r²SCAN predicts that the (100) surface of Pd5Se (space group C2/m) (11.5 Å film) has a work function φ of 4.71 eV.
GGA-PBEsol gives P substituting for Te (6-fold site) in a sheet of VTe5 (1 in 30) a work function φ of 4.41 eV.
r²SCAN predicts that the (1 0 0) face of yttrium scandium silicide (YScSi) (space group I4/mmm) (6.3 Å film) has a work function φ of 3.35 eV.
HSE12s predicts that the (0 1 0) face of magnesium rhodium silicide (MgRhSi2) (space group Cmcm) (17.9 Å film) has a work function φ of 3.54 eV.
r2SCAN+rVV10+SOC gives a freestanding sheet of Zr2SSeTe2 (space group Pm) (1 layer) a work function φ of 4.92 eV.
EV93 gives the (11-20) face of Ag-Cu compound Ag5Cu3 (space group R3m) (5.6 Å film) (remark: doubtful: the k-mesh, or the interpolation on it, may be too coarse) a work function φ of 3.61 eV.
optB88-vdW predicts that the (0 0 1) face of Zr-Al compound Zr4Al (space group I4/m) (8.5 Å film) has a work function φ of 3.18 eV.
LDA gives the (1 0 0) face of rhodium nickel phosphide (RhNiP) (space group P4/nmm) (8.7 Å film) a work function φ of 5.31 eV.
LDA predicts that the (110) surface of Sr2Ca2Mg (space group I4/mmm) (14.7 Å film) has a work function φ of 2.86 eV.
GGA-PBEsol predicts that the (0 1 0) face of palladium nickel germanide (PdNi2Ge2) (space group Pm) (9.2 Å film) has a work function φ of 4.80 eV.
vdW-DF-C09 predicts that a (1 0 0)-oriented Cu2NiAsS4 surface (space group I-42m) (7.8 Å film) has a work function φ of 5.05 eV.
HSEsol+SOC predicts that the (1 1 0) face of Sc-Zr-Ru-Ag compound ScZrRuAg (space group P4mm) (4.5 Å film) has a work function φ of 3.71 eV.
HSE gives the (001) surface of ScNiAl2 (space group Cmcm) (6.6 Å film) a work function φ of 3.99 eV.
HLE17 predicts that the (1 1 0) face of Mg-Ni-Ag compound Mg2NiAg (space group Fm-3m) (11.1 Å film) has a work function φ of 4.35 eV.
LDA gives the (1 1 0) face of Ru-Pt-Ni-Al compound RuPtNi2Al2 (space group P4mm) (7.9 Å film) a work function φ of 4.92 eV.
r²SCAN predicts that the (1 0 0) face of La-Zn-Al compound LaZnAl (space group Imm2) (6.9 Å film) has a work function φ of 3.33 eV.
r2SCAN+SOC gives the (1 0 1) face of Ba-Rh-Pd-Ga compound Ba2RhPdGa (space group P4/nmm) (8.5 Å film) a work function φ of 2.69 eV.
r²SCAN gives the (0 1 0) face of Zr-Ti-Ir-In compound Zr2TiIr2In3 (space group Amm2) (19.3 Å film) a work function φ of 3.85 eV.
BEEF-vdW gives the (10-10) face of Zr-Ni-Cu-Al compound Zr3NiCu2Al3 (space group P-62m) (16.9 Å film) a work function φ of 3.57 eV.
LDA predicts that the (1 0 0) face of Ti-Ni-Al compound Ti2NiAl (space group I4/mmm) (4.1 Å film) has a work function φ of 4.09 eV.
r²SCAN predicts that the (1 1 0) face of Ti-Co compound Ti3Co2 (space group P4/mmm) (6.2 Å film) (remark: doubtful) has a work function φ of 4.08 eV.
GGA-PBEsol predicts that a film, in (11-20) orientation, of Pd-Ni compound PdNi (about 8 Å thick) has a work function φ of 4.80 eV.
PBEsol+D3(BJ) gives an I-for-S substitution in a sheet of indium bismuth sulfide (InBiS) (1 in 12) a work function φ of 3.52 eV.
r²SCAN predicts that the (10-11) face of Mg-Sc-Pt compound Mg2Sc2Pt3 (space group R-3m) (11.6 Å film) has a work function φ of 2.94 eV.